DFT results

The (0001) facet of Mo2WV2 (R-3m) (film thickness 8.9 Å) was studied in r2SCAN+SOC, where its density of states N(E) averaged over approximately E_F ± 0.2 eV equals 0.890 states/eV per atom. Within optB88-vdW, the (001) facet of NbSi (P213) (film thickness 5.0 Å) is found to have a density of states N(E) averaged over approximately E_F ± 0.2 eV of 0.762 states/eV per atom. Within HSE06, the (100) facet of Nb4HfN5 (I4/m) (film thickness 7.0 Å) is found to have a density of states N(E) averaged over approximately E_F ± 0.2 eV of 0.294 states/eV per atom. The (010) facet of IrY2Si2 (C2/m) (film thickness 8.3 Å) was studied in PBEsol, where its density of states N(E) averaged over approximately E_F ± 0.2 eV equals 0.724 states/eV per atom.